1. a-In–Ga–Zn–O with cation ratio In:Ga:Zn = 1:1:2, O atom (neighbours Ga at 1.79 Å (which has 4 O), Zn at 1.86 Å (4 O), Zn at 1.95 Å (3 O); 2.41 Å from the defect) at an O vacancy holding two H (charge 0; as two H on metals; the missing O was bonded to 1 In, 1 Ga and 2 Zn; nearest metals In at 1.9 Å, Zn at 2.4 Å, Zn at 2.4 Å, Ga at 2.7 Å and Zn at 3.4 Å): r2SCAN ΔSCF (remark: not checked against measurements; a learned potential made the glass; includes a lasting rearrangement of the glass) core-electron binding energy shift ΔCEBE of O 1s from the O mean in the defect-free film 0.25 eV
2. In$_{2}$O$_{3}$ in the amorphous state, O atom (neighbours In at 2.08 Å (which has 4 O), In at 2.19 Å (4 O), In at 2.24 Å (5 O), In at 2.29 Å (7 O); 2.55 Å from the defect) at an O vacancy (charge 0; the missing O was bonded to 3 In; nearest metals In at 1.8 Å, In at 1.8 Å, In at 2.5 Å, In at 3.4 Å and In at 3.7 Å): r2SCAN ΔSCF (remark: not checked against measurements; a learned potential made the glass) core-electron binding energy shift ΔCEBE of O 1s from the O mean in the defect-free film 0.46 eV
3. a-InGaZnO$_{4}$ (cooling rate 3 K/ps), O atom (neighbours Ga at 1.87 Å (which has 5 O), Zn at 1.95 Å (4 O), In at 2.18 Å (6 O); 3.51 Å from the defect) at an O vacancy holding one H (charge -1; as H on metal; the missing O was bonded to 1 In, 1 Ga and 1 Zn; nearest metals In at 1.7 Å, Ga at 1.8 Å, Zn at 2.1 Å, Zn at 2.8 Å and Ga at 3.1 Å): r2SCAN ΔSCF (remark: not checked against measurements; a learned potential made the glass; metals trap two of the electrons, and in HSE06 such forms are almost never as stable as charge +1; without the cell's charged background, about 0.2 eV higher per unit of positive charge) core-electron binding energy shift ΔCEBE of O 1s from the O mean in the defect-free film -0.37 eV
4. SiO$_{2}$/Si$_{0.75}$Ge$_{0.25}$(110) strained to Si, O atom (bonded to 2 Si at 1.60 to 1.61 Å with an angle of 166°; 2.5 Å from the defect's centre; 0.4 Å into the amorphous SiO2 from the interface) at interstitial O (charge 0; 0.3 Å into the Si0.75Ge0.25 from the interface) in a stack: PBEsol ΔSCF on HSE06 geometries (remark: atoms' shifts narrowly missed their lab check; one small model of the interface) O 1s binding energy shift with respect to the same atom without the defect 0.18 eV, contribution of initial-state effects to the oxygen 1s XPS shift compared with the same atom without the defect -0.03 eV, final-state component of the O 1s CLS vs. the same atom in the defect-free cell 0.21 eV
5. bare monoclinic ZrO2(-111), O atom (bonded to H and C, and to Zr of the surface) of intact adsorbed acetic acid, coverage 0.75 per nm²: HSE06 ΔSCF on r2SCAN+rVV10 geometries (remark: not checked against measurements; at best metastable, as a reacted form is lower) O 1s core-level shift with respect to the O atom bound to H and C in gaseous AcOH -1.71 eV
6. o-Hf$_{0.5}$Zr$_{0.5}$O$_{2}$(100) on a-SiO$_{2}$, O atom (bonded to 2 Hf at 1.99 to 2.54 Å and 1 Zr at 2.04 Å; 2.7 Å from the defect's centre; 3.1 Å into the orthorhombic Hf0.5Zr0.5O2 from the interface) at an O vacancy (charge -2; 5.7 Å into the orthorhombic Hf0.5Zr0.5O2 from the interface) in a stack: PBEsol ΔSCF on HSE06 geometries (remark: atoms' shifts narrowly missed their lab check; one small model of the interface; the alloy is an ordered stand-in) core-level O 1s binding-energy shift (relative to the mean line inside the orthorhombic Hf0.5Zr0.5O2 without the defect) -0.84 eV, initial-state part of the O 1s shift (relative to the mean line inside the orthorhombic Hf0.5Zr0.5O2 without the defect) -0.61 eV, O 1s final-state shift relative to the mean line of the defect-free orthorhombic Hf$_{0.5}$Zr$_{0.5}$O$_{2}$ interior -0.23 eV
7. a-Al$_{2}$O$_{3}$/a-SiO$_{2}$ stack, O atom (bonded to 3 Al at 1.79 to 1.90 Å; 3.4 Å from the defect's centre; 3.8 Å into the amorphous Al2O3 from the interface) at an O vacancy (charge +2; 4.4 Å into the amorphous Al2O3 from the interface) in a stack: r2SCAN ΔSCF on HSE06 geometries (remark: atoms' shifts narrowly missed their lab check; one small model of the interface; includes a wider rearrangement of the stack) O 1s binding energy shift with respect to the same atom without the defect 1.10 eV
8. HfO$_{2}$/SiO$_{2}$ on s-Si$_{0.75}$Ge$_{0.25}$(001) (pseudomorphic to Si), O atom (bonded to 2 Si at 1.59 to 1.67 Å with an angle of 138°; 3.4 Å from the defect's centre; 0.8 Å into the amorphous SiO2 from the Si0.75Ge0.25/SiO2 interface at the channel's lower face) at a Si dangling bond (backed by two Ge and one Si) (charge -1; 0.3 Å into the Si0.75Ge0.25 from the Si0.75Ge0.25/SiO2 interface at the channel's lower face) in a stack: r2SCAN ΔSCF on HSE06 geometries (remark: atoms' shifts narrowly missed their lab check; one small model of the interface; the alloy is an ordered stand-in) O 1s CLS vs. the average BE in the interior of the defect-free a-SiO$_{2}$ layer atop the channel -1.22 eV
9. monoclinic HfO$_{2}$(001) slab supported on non-crystalline SiO$_{2}$, O atom (bonded to 1 Si at 1.66 Å and 1 Hf at 1.98 Å with an angle of 104°; 2.1 Å from the defect's centre; 0.7 Å into the amorphous SiO2 from the interface) at interstitial H (charge -1; 2.3 Å into the amorphous SiO2 from the interface) in a stack: HSE06 ΔSCF (remark: atoms' shifts narrowly missed their lab check; one small model of the interface; includes a wider rearrangement of the stack; atoms move off their sites) O 1s binding energy shift with respect to the same atom without the defect -2.89 eV
10. Ru(0001) with a quarter monolayer of atomic oxygen adsorbed at hcp hollows in a (2×2) arrangement, O atom (bonded to C, and to Ru of the surface) of intact adsorbed MeCHO, adsorption density 0.99 nm⁻²: r2SCAN ΔSCF on r2SCAN+rVV10 geometries (remark: not checked against measurements) core-level O 1s binding-energy shift (relative to O bonded to C in gaseous MeCHO, after adding the adsorbate-free surface's work function) -1.16 eV, initial-state part of the O 1s shift (relative to O bonded to C in gaseous MeCHO, after adding the adsorbate-free surface's work function) 2.64 eV, final-state (screening) part of the O 1s shift (relative to O bonded to C in gaseous MeCHO, after adding the adsorbate-free surface's work function) -3.80 eV
11. SiO$_{2}$ (amorphous, 4.1 surface OH per nm²), O atom (in a molecule with no bond to the surface; bonded to H and P; donating an H bond to O) of intact adsorbed BuPO3H2, adsorption density 0.69 nm⁻²: PBEsol ΔSCF on r2SCAN+rVV10 geometries (remark: not checked against measurements; one small patch, and a learned potential made the glass; the surface is metastable, as it has a lower form) core-level O 1s binding-energy shift (relative to O bonded to H and P in gaseous BuPO3H2) -0.71 eV
12. amorphous GaZnO_x (Ga/Zn = 1/1), O atom (neighbours Ga at 1.81 Å (which has 4 O), Zn at 1.86 Å (3 O), Zn at 1.96 Å (4 O); 2.75 Å from the defect) at an O vacancy holding one H (charge +1; as H on metal; the missing O was bonded to 2 Ga and 2 Zn; nearest metals Ga at 1.8 Å, Zn at 2.0 Å, Ga at 2.5 Å, Zn at 2.7 Å and Zn at 2.9 Å): r2SCAN ΔSCF (remark: not checked against measurements; a learned potential made the glass; without the cell's charged background, about 0.2 eV higher per unit of positive charge) core-electron binding energy shift ΔCEBE of O 1s from the O mean in the defect-free film 0.20 eV
13. monoclinic HfO$_{2}$(001) slab confined between the (001) faces of two Ti$_{3}$AlC electrodes, O atom (bonded to 3 Hf at 2.06 to 2.11 Å; 4.9 Å into the monoclinic HfO2(001) from the electrode's outer plane) in a stack: LAK ΔSCF on r2SCAN geometries (remark: atoms' shifts narrowly missed their lab check; one small model of the interface; the stack's own moments are left out; the shift's zero is unsure by a few tenths of an eV) ΔBE(O 1s) vs. the mean in monoclinic HfO$_{2}$(001) at 3–5.5 Å from the metal 0.03 eV
14. a-In–Ga–Zn–O with cation ratio In:Ga:Zn = 10:1:1, O atom (neighbours Ga at 1.92 Å (which has 5 O), In at 2.12 Å (5 O), In at 2.22 Å (5 O), In at 2.43 Å (6 O)), quenched sample no. 2, free of defects: LAK ΔSCF on r2SCAN geometries (remark: not checked against measurements; a learned potential made the glass) core-electron binding energy shift ΔCEBE of O 1s from the O mean in the defect-free film 0.27 eV
15. a-In–Ga–Zn–O with cation ratio In:Ga:Zn = 3:1:2, O atom (neighbours Ga at 1.83 Å (which has 5 O), In at 2.09 Å (5 O), In at 2.10 Å (5 O); 3.17 Å from the defect) at an O vacancy holding one H (charge +1; as H on metal; the missing O was bonded to 4 In; nearest metals In at 2.0 Å, In at 2.3 Å, In at 2.4 Å, In at 2.4 Å and In at 3.4 Å): r2SCAN ΔSCF (remark: not checked against measurements; a learned potential made the glass; the structure isn't a minimum in HSE06; includes a lasting rearrangement of the glass; without the cell's charged background, about 0.2 eV higher per unit of positive charge) core-electron binding energy shift ΔCEBE of O 1s from the O mean in the defect-free film -0.18 eV
16. hexagonal La$_{2}$O$_{3}$ (P-3m1, #164), nitrogen substituting for oxygen paired with a hydrogen interstitial, charge 0, on the O site with 6 La at 2.73 Å, atom: O with 4 La at 2.33 to 2.44 Å, 4.8 Å from the defect: HSE06 ΔSCF on r2SCAN geometries (remark: such values missed their lab check) O 1s binding energy shift with respect to the corresponding site in the pristine bulk 0.08 eV, O 1s binding energy minus its site-averaged value in the defect-free lattice 0.21 eV
17. amorphous InZnO_x (In/Zn = 1/1), O atom (of a hydroxyl; neighbours Zn at 1.96 Å (which has 4 O), Zn at 2.03 Å (5 O), Zn at 2.04 Å (4 O); H at 1.031 Å; 1.03 Å from the defect) at interstitial H (charge -1; as a hydroxyl; nearest metals Zn at 2.5 Å, Zn at 2.6 Å, Zn at 2.7 Å, In at 2.8 Å and Zn at 3.0 Å): LAK ΔSCF on r2SCAN geometries (remark: a learned potential made the glass; it may ionize in a larger cell; metals trap two of the electrons, and in HSE06 such forms are almost never as stable as charge +1; includes a lasting rearrangement of the glass; without the cell's charged background, about 0.2 eV higher per unit of positive charge) core-electron binding energy shift ΔCEBE of O 1s from the O mean in the defect-free film 0.96 eV
18. clean Cu(111), O atom (in CO; bonded to C) of reacted Cr(CO)6 (split into C5CrO5 (on Cu) and CO (on Cu)), adsorption density 1.14 nm⁻²: PBEsol ΔSCF on r2SCAN+rVV10 geometries (remark: not checked against measurements; other products may be lower) O 1s core-level shift (CLS) from O bound to C in gas-phase Cr(CO)$_{6}$ after conversion to the vacuum scale by adding the adsorbate-free surface's work function -2.28 eV
19. monoclinic HfO2(010) between Mo(110) electrodes with 5.6 more O per nm², O atom (bonded to 4 Hf at 2.12 to 2.24 Å; 4.3 Å into the monoclinic HfO2(010) from the electrode's outer plane) in a stack: LAK ΔSCF on r2SCAN geometries (remark: atoms' shifts narrowly missed their lab check; one small model of the interface; the shift's zero is unsure by a few tenths of an eV) ΔBE(O 1s) vs. the mean in monoclinic HfO$_{2}$(010) at 3–5.5 Å from the metal 0.06 eV
20. a-In–Ga–Zn–O with cation ratio In:Ga:Zn = 2:1:1, O atom (of a hydroxyl; neighbours Ga at 2.03 Å (which has 5 O), In at 2.30 Å (4 O); H at 0.980 Å; 0.98 Å from the defect) at interstitial H (charge -1; as a hydroxyl; nearest metals Ga at 2.4 Å, Ga at 2.7 Å, In at 2.7 Å, Ga at 2.8 Å and Ga at 3.1 Å): LAK ΔSCF on r2SCAN geometries (remark: a learned potential made the glass; the structure isn't a minimum in HSE06; it may ionize in a larger cell; metals trap two of the electrons, and in HSE06 such forms are almost never as stable as charge +1; without the cell's charged background, about 0.2 eV higher per unit of positive charge) core-electron binding energy shift ΔCEBE of O 1s from the O mean in the defect-free film 1.27 eV
21. alpha-Al$_{2}$O$_{3}$, oxygen monovacancy, charge +2, atom: O with 4 Al at 1.87 to 1.97 Å, 2.4 Å from the defect: r2SCAN ΔSCF (remark: such values missed their lab check) ΔBE(O 1s) vs. defect-free bulk 1.03 eV, O 1s initial-state CLS vs. defect-free bulk 1.21 eV, final-state term of the O 1s CLS (referenced to the defect-free bulk) -0.18 eV
22. amorphous InZnO_x (In/Zn = 5/1), O atom (neighbours Zn at 2.00 Å (which has 4 O), In at 2.06 Å (4 O), In at 2.18 Å (6 O), In at 2.33 Å (6 O); 3.22 Å from the defect) at an O vacancy (charge 0; the missing O was bonded to 3 In and 1 Zn; nearest metals In at 1.8 Å, Zn at 2.4 Å, In at 2.6 Å, In at 2.7 Å and In at 3.0 Å): r2SCAN ΔSCF (remark: not checked against measurements; a learned potential made the glass; it may ionize in a larger cell) core-electron binding energy shift ΔCEBE of O 1s from the O mean in the defect-free film 0.51 eV
23. a-Al$_{2}$O$_{3}$/a-In$_{3}$GaZn$_{2}$O$_{8}$ stack, O atom (bonded to 3 Al at 1.74 to 1.79 Å; 2.3 Å from the defect's centre; 5.2 Å into the amorphous Al2O3 from the interface) at an O vacancy (charge 0; 4.2 Å into the amorphous Al2O3 from the interface) in a stack: PBEsol ΔSCF on HSE06 geometries (remark: atoms' shifts narrowly missed their lab check; one small model of the interface; includes this model's interface dipole) core-level shift (CLS) of O 1s from its mean binding energy inside the pristine (defect-free) amorphous In$_{3}$GaZn$_{2}$O$_{8}$ 0.99 eV, O 1s initial-state shift with respect to the average binding energy in the interior of the amorphous In$_{3}$GaZn$_{2}$O$_{8}$ without the defect -0.35 eV, final-state term in ΔE$_{B}$(O 1s), taking the interior mean of the defect-free amorphous In$_{3}$GaZn$_{2}$O$_{8}$ as zero 1.34 eV
24. alpha-SnO (P4/nmm), vacancy of O next to a vacancy of O, charge 0, atom: O with 4 Sn at 2.21 to 2.26 Å, 2.6 Å from the defect: r2SCAN ΔSCF (remark: such values missed their lab check) ΔBE(O 1s) vs. defect-free bulk -0.04 eV, O 1s initial-state CLS vs. defect-free bulk 0.14 eV, final-state term of the O 1s CLS (referenced to the defect-free bulk) -0.18 eV
25. amorphous In-Zn oxide (In:Zn = 1:3), O atom (neighbours Zn at 1.99 Å (which has 3 O), Zn at 2.02 Å (4 O), In at 2.13 Å (6 O), In at 2.30 Å (6 O)), defect-free, quenched sample 4: LAK ΔSCF on r2SCAN geometries (remark: not checked against measurements; a learned potential made the glass) core-electron binding energy shift ΔCEBE of O 1s from the O mean in the defect-free film 0.41 eV
26. a-Al$_{2}$O$_{3}$/a-InGaZn$_{4}$O$_{7}$ stack, O atom (bonded to 2 Al at 1.77 to 1.90 Å and 1 Ga at 1.86 Å; 0.4 Å into the amorphous Al2O3 from the interface) in a stack: r2SCAN ΔSCF on HSE06 geometries (remark: atoms' shifts narrowly missed their lab check; one small model of the interface; includes this model's interface dipole) O 1s XPS peak shift towards higher binding energy from the average position inside the amorphous InGaZn$_{4}$O$_{7}$ 1.23 eV
27. pristine RuAl (110) facet, O atom (in OS; bonded to S, and to Al and Ru of the surface) of reacted SOCl2 (split into OS (on Al and Ru) and 2 × Cl (on Al and Ru)), adsorption density 1.00 nm⁻²: PBEsol ΔSCF on r2SCAN+rVV10 geometries (remark: not checked against measurements; other products may be lower) O 1s core-level shift (CLS) from O bound to S in gas-phase SOCl$_{2}$ after conversion to the vacuum scale by adding the adsorbate-free surface's work function -4.01 eV
28. amorphous In-Ga oxide (In:Ga = 1:1), O atom (neighbours In at 2.16 Å (which has 6 O), In at 2.16 Å (6 O), In at 2.22 Å (5 O), In at 2.32 Å (4 O); 3.7 Å from the defect) at an O vacancy (charge 0; the missing O was bonded to 4 In; nearest metals In at 1.7 Å, In at 2.1 Å, In at 2.5 Å, In at 2.6 Å and Ga at 3.8 Å): HSE06 ΔSCF on r2SCAN geometries (remark: not checked against measurements; a learned potential made the glass; includes a lasting rearrangement of the glass) core-electron binding energy shift ΔCEBE of O 1s from the O mean in the defect-free film -0.26 eV
29. beta-Ga$_{2}$O$_{3}$, phosphorus substituting for oxygen, charge -1, on the O site with 3 Ga at 1.84 to 1.94 Å, atom: O with 4 Ga at 1.89 to 2.13 Å, 2.8 Å from the defect: r2SCAN ΔSCF (remark: such values missed their lab check) O 1s binding energy shift with respect to the corresponding site in the pristine bulk -0.89 eV, O 1s binding energy minus its site-averaged value in the defect-free lattice -0.79 eV, initial-state term of ΔE$_{B}$(O 1s) (defective minus perfect crystal, same site) -0.77 eV, final-state relaxation contribution to the O 1s BE shift from the perfect-lattice value at the same site -0.12 eV
30. a-In–Ga–Zn–O with cation ratio In:Ga:Zn = 2:2:1, O atom (neighbours Ga at 1.90 Å (which has 3 O), In at 2.14 Å (5 O), In at 2.14 Å (5 O); 2.89 Å from the defect) at interstitial H (charge -1; as H on metal; nearest metals Ga at 1.6 Å, In at 2.5 Å, Zn at 3.3 Å, Zn at 3.3 Å and In at 3.3 Å): LAK ΔSCF on r2SCAN geometries (remark: not checked against measurements; a learned potential made the glass; usually not the lowest form at this charge; without the cell's charged background, about 0.2 eV higher per unit of positive charge) core-electron binding energy shift ΔCEBE of O 1s from the O mean in the defect-free film -0.38 eV
31. clean W(110), O atom (bonded to 3 W of the surface) of reacted N2O (split into N2 (on W) and O (on W)), adsorption density 0.88 nm⁻²: RPBE ΔSCF on r2SCAN+rVV10 geometries (remark: not checked against measurements; other products may be lower) O 1s core-level shift (CLS) from O bound to N in gas-phase N$_{2}$O after conversion to the vacuum scale by adding the adsorbate-free surface's work function -6.35 eV
32. HfO2/SiO2 on Si(001) (model 2), O atom (bonded to 1 Si at 1.62 Å and 3 Hf at 2.19 to 2.79 Å; 1.9 Å into the amorphous HfO2 from the SiO2/HfO2 interface nearest the channel's upper face) in a stack: r2SCAN ΔSCF on HSE06 geometries (remark: atoms' shifts narrowly missed their lab check; one small model of the interface; a final state kept from drawing electrons into an empty level; includes this model's interface dipole) O 1s binding energy shift with respect to the average peak position within the amorphous SiO$_{2}$ on the upper surface of the channel -0.73 eV